Calculated properties

Task: estimate the HSE06 (partly with r²SCAN force constants) + T-matrix and Boltzmann transport result for a tantalum-for-zinc substitution (TaZn) in indium gallium zinc oxide (ZnInGaO<sub>4</sub>) (#160) (ordered structure, charge state +3, phonon-carrier scattering neglected, defect concentration 1×10²⁰ cm⁻³, directionally averaged) (remark: the same calculation in r2SCAN missed its lab check on dopants that give free carriers; the defect's scattering is probably a little low; the real, disordered material conducts heat much less well; probably a little high, from the phonon mesh).
Answer: κ<sub>L</sub> reduction at 300 K 34 % and Δ(1/κ) at 300 K 21 m K/kW

Q: What does ωB97M-V/SMD//B3LYP-D4 give for the intermediate in the aqueous cleavage of the Si-C bond of Si(OH)3-CH2SiH3 (a cluster model of SiC or SiCO) by NH2O⁻ (3 further explicit waters, etchant at 1 mol/L, associative path; at this point: adduct)?
A: The Wiberg bond index of the Si–C bond to the leaving group is 0.72, the charge of the central Si in Knizia's intrinsic atomic orbital scheme is 1.76 e and the IAO charge on the leaving C is -1.11 e.

Task: estimate the r²SCAN+rVV10//rev-vdW-DF2 result for the reaction Ru(tmm)(CO)3* → Ru(tmm)(CO)2* + CO* on Ru(10-15) (tmm: trimethylenemethane) (remark: this method puts whole depositions too far uphill).
Answer: reaction energy with each species adsorbed separately -1.14 eV

Q: What does r2SCAN give for an O atom (neighbours Ga at 1.87 Å (which has 4 O), Ga at 1.92 Å (5 O), Ga at 2.00 Å (6 O); 2.67 Å from the defect) at an O vacancy (charge +1; the missing O was bonded to 3 Ga; nearest metals Ga at 1.7 Å, Ga at 1.8 Å, Ga at 2.1 Å, Ga at 3.1 Å and Ga at 3.1 Å) in amorphous Ga2O3 (remark: not checked against measurements; a learned potential made the glass; this form is never the stable one in HSE06)?
A: The ¹⁷O isotropic hfcc is -66.5 MHz, the ¹⁷O hyperfine principal value (smallest in magnitude) is -56.8 MHz, the ¹⁷O hyperfine coupling A<sub>yy</sub> (intermediate-magnitude principal value) is -57.3 MHz and the principal value of A(¹⁷O) with the largest magnitude is -85.4 MHz.

Task: estimate the r²SCAN with semicore states result for a Zn atom (bonded to 4 O at 1.93 to 2.03 Å) in non-crystalline In–Ga–Zn oxide with [In]:[Ga]:[Zn] = 1:2:1 (quenched sample no. 3, free of defects) (remark: such values missed their lab check; a learned potential made the glass).
Answer: QCC C_Q for Zn-67 19.8 MHz

Task: estimate the r²SCAN+rVV10 result for a supported W_6 cluster on bare α-MoO<sub>3</sub>(010) (most stable structure located, not reacted with the substrate) (remark: this method missed its lab check; an atom lies within the surface; includes the cost of raising sunken adatoms to the surface; rests on an intact structure that is metastable against reacting with the surface).
Answer: binding energy per atom relative to isolated adatoms (positive = bound) -0.59 eV

Q: What does HISS give for a near-interface N dangling bond back-bonded to two Si for Si<sub>3</sub>N<sub>4</sub> on Si(001) (in the amorphous Si<sub>3</sub>N<sub>4</sub>, 0.1 Å away from interface 2) (remark: one site in one model; one charge is only metastable; the glass itself may hold the carrier; the same calculation in HSE06 missed its lab check)?
A: The trap energy E<sub>T</sub> − E<sub>V</sub> for the +1/0 transition, referenced to the Si valence band is -0.63 eV.

Task: estimate the rev-vdW-DF2 result for a 4-layer stack of BN in Ab Bc Ca Ab stacking (anions in capital letters, lowest plane first, field D/ε0 applied along the stacking axis, positive bottom to top, atoms not allowed to move, steps give the vacuum over the slab relative to that under it, omitting the drop the field alone would produce) (remark: not checked against measurements).
Answer: potential step ΔV under a vertical field of -2 V/nm -1256.0 mV, potential step ΔV under a vertical field of -1 V/nm -420.3 mV, potential step ΔV under a vertical field of -0.4 V/nm 81.1 mV, potential step ΔV under a vertical field of 0 V/nm 415.7 mV, potential step ΔV under a vertical field of 0.4 V/nm 750.4 mV and potential step ΔV under a vertical field of 1 V/nm 1252.6 mV

Task: estimate the PBE0-D3(BJ)//ωB97X-D3(BJ) result for the gas-phase dissociation FeMe2 → FeMe + CH3 (remark: not checked against measurements).
Answer: bond dissociation energy at 0 K 2.57 eV

Q: What does LC-ωPBE-D3(BJ)/SMD//B3LYP-D4 give for the wet-etch step in which aqueous NH<sub>2</sub>OH, reacting through its O, breaks the Si-O bond of SiF<sub>3</sub>-OSi(OH)<sub>3</sub> (cluster model for SiO<sub>2</sub>) (with 3 extra explicit water molecules and 1 M etchant, via an associative route other than the lowest route identified) (remark: this method missed its lab check)?
A: The Gibbs energy of activation at 25 °C taken as the largest increase from the reactants or any preceding minimum is 50.2 kJ mol⁻¹.

Task: estimate the ωB97M-V//ωB97X-D3(BJ) result for bond scission in a free Ir(OAc)<sub>2</sub> molecule to form Ir(OAc) and OAc (remark: not checked against measurements; a ground state's spin is unsure).
Answer: bond dissociation energy at 0 K 5.12 eV

Task: estimate the transition-state theory on optB88-vdW//r²SCAN+rVV10 (no better than guessing on published processes) result for the initial uptake of bis(ethylcyclopentadienyl)ruthenium after the inhibitor diethyl disulfide (100 Pa; a layer with a one-molecule gap in each cell wherever it stays) on bare Ru(0001) versus methylated amorphous SiO2 (a model of SiOCH), with 2.8 Si-CH3 and 1.4 OH per nm² (precursor at 10 Pa) (remark: r2SCAN+rVV10 missed its lab check on sticking probabilities; first steps on ideal surfaces, not a film's selectivity; one patch of a glass that a learned potential made; the slab may have a lower form; this approach missed its lab check on selectivity; uptake on Ru(0001) is rough; uptake on SiOCH may be too high).
Answer: log10 uptake rate on Ru(0001) minus log10 uptake rate on SiOCH at 250 °C 14.7 and log10 uptake rate on Ru(0001) minus log10 uptake rate on SiOCH at 350 °C 12.4

Task: estimate the r²SCAN+rVV10 result for the reaction O-H* + TiCl4 → O-TiCl3* + HCl (first ligand exchange) on hydroxylated monoclinic HfO<sub>2</sub>(-111) with 2.3 terminal and 2.3 bridging OH/nm² (in-plane supercell area 1.31 nm²) (remark: this method missed its lab check on barriers; a lower path may exist).
Answer: E<sub>a</sub> (relative to the adsorbed state) 0.41 eV, energy of the transition state above the separated reactants -1.49 eV and E<sub>a</sub>,rev (from adsorbed products) 0.67 eV

Q: What does TASK give for hcp Pb (P63/mmc) (remark: not checked against measurements; the lattice has imaginary phonons at 295 K in one or more functionals)?
A: The product of bulk resistivity and electron mean free path for current along a, with constant mean free path is 9.10 ×10⁻¹⁶ Ω m², the ρ₀λ product along c (constant mean free path approximation) is 7.93 ×10⁻¹⁶ Ω m² and the ρλ averaged over directions at constant λ is 8.68 ×10⁻¹⁶ Ω m².

Q: What does LDA give for TiO<sub>2</sub> (anatase) (C2/c film, (112) orientation, biaxial strain of +1%, a ≤ b along the ideal anatase axes) (remark: the same calculation in PBEsol on the r2SCAN+rVV10 structure missed its lab check)?
A: The high-frequency dielectric constant along a is 6.90, the ε^∞_bb is 6.90 and the c-axis electronic dielectric constant is 6.31.

Q: What does DD-PBE0 on HSE06 geometries give for N on O's site next to interstitial Cu in alpha-quartz SiO2 (P3221) (charge +1, spin 1/2, about C1 symmetry, nucleus: Cu with 1 N at 1.82 Å and 3 O at 1.93 to 2.31 Å, part of the defect and with the most spin) (remark: not checked against measurements)?
A: The e²Qq/h for ⁶³Cu is -78.1 MHz.

Q: What does PBEsol give for a superlattice built from repeated rutile TiO<sub>2</sub>/HfO<sub>2</sub> (110) bilayers (alternating slabs of 1 and 3 cation planes, mechanically free, Pm) (remark: not checked against measurements)?
A: The lowest Γ-point optical phonon frequency (48-atom cell, no LO-TO splitting) is 40 cm^-1 and the ω<sub>max</sub>(Γ) (optical modes, 48-atom cell, no LO-TO splitting) is 809 cm^-1.

Q: What does HSE06 give for interstitial carbon (C<sub>i</sub>) in magnesium oxide (MgO) (#225) (in the lowest-lying minimum on its diffusion path) (remark: not checked against measurements)?
A: The relaxation volume in charge state 0 is 17.9 Å^3.

Task: estimate the rev-vdW-DF2 result for Mo(cyclo[CCHCHCHCH])Cp adsorbed on Mo(111) (remark: this method missed its lab check).
Answer: formation energy referenced to solid Mo and gas-phase CH<sub>4</sub> and H<sub>2</sub> 7.93 eV

Task: estimate the r²SCAN-D4//ωB97X-D3(BJ) result for the gas-phase ion-pair formation e⁻ + Ru(allyl)Cl(CO)3 → RuCl(CO)3⁻ + allyl⁺ + e⁻ (remark: not checked against measurements).
Answer: 0 K thermochemical limit for the reaction 7.78 eV

Q: What does r2SCAN give for a (110)-oriented surface of titanium nitride (TiN) (#225) (Ti site 1.35 Å under the highest surface atom, optimized 1×1 slab, 16.5 Å thick, cut between layers with spacing d = 1.50 Å, Ti + N termination at both top and bottom) (remark: r2SCAN probably overstates the clean faces' magnetism)?
A: The out-of-plane displacement Δz from the bulk site (positive outward) is 0.10 Å, the lateral atomic relaxation from the bulk-truncated position is 0.00 Å, the q<sub>Bader</sub> is 1.85 e and the minimum Ti-N distance is 2.015 Å.

Q: What does PBEsol on rescaled r²SCAN geometries give for a free-standing 1.98 nm thick (111) film of TiSi2 (Fddd) (with a the shortest axis and c the longest, 32 atomic layers, both faces Si-terminated and cut 0.28 Å above the next Si layer, 300 K, current along [10-1]) (remark: not checked against measurements; partly reconstructed from the ideal cut)?
A: The ballistic conductance per unit width is 10.8 G₀/nm, the G<sub>ballistic</sub>/A is 0.423 ×10¹⁵ S/m², the ratio of ballistic conductance per cross-sectional area to that of the bulk is 0.723 and the σ/σ<sub>bulk</sub> in the constant relaxation time approximation with τ = τ<sub>bulk</sub> is 0.436.

Q: What does r²SCAN-D4//ωB97X-D3(BJ) give for the ionizing collision of an electron with a free C<sub>2</sub>F<sub>5</sub>I molecule producing CF<sub>2</sub>ICF<sub>2</sub> + F⁺ + 2e (parent molecule: pentafluoroiodoethane)?
A: The 0 K thermochemical limit for the reaction is 22.57 eV.

Q: What does transition-state theory on ωB97M-V//r²SCAN+rVV10 give for the reaction SiH4(g) + Cl* → H* + SiH3Cl(g) (exchange with a surface group; the two bonds swap partners) at a surface Sn atom next to Ge on Cl-covered Ge(001)-2×1 (in-plane supercell area 2.56 nm²) (remark: not checked against measurements)?
A: The log10 r (r in s⁻¹ per free site), from the gas phase at 1 Torr and 300 °C is -8.6, the log10 r (r in s⁻¹ per free site), from the gas phase at 1 Torr and 400 °C is -6.9, the log10 r (r in s⁻¹ per free site), from the gas phase at 1 Torr and 500 °C is -5.6, the log₁₀ of the first-order rate constant for reaction from the adsorbed state, in s⁻¹, at 300 °C is -0.8 and the log₁₀ of the first-order rate constant for reaction from the adsorbed state, in s⁻¹, at 400 °C is 1.1.